At the binary-encounter-Bethe (BEB) theory on Hartree-Fock orbitals with an ωB97M-V threshold level, gaseous TeHBr (name: bromohydridotellurium) (remark: not checked against measurements) shows a k_iz (Maxwellian, T_e = 2 eV) of 5.4e-16 m³/s, a k_iz (Maxwellian, T_e = 3 eV) of 3.7e-15 m³/s, a k_iz (Maxwellian, T_e = 5 eV) of 2e-14 m³/s and a k_iz (Maxwellian, T_e = 10 eV) of 8.6e-14 m³/s.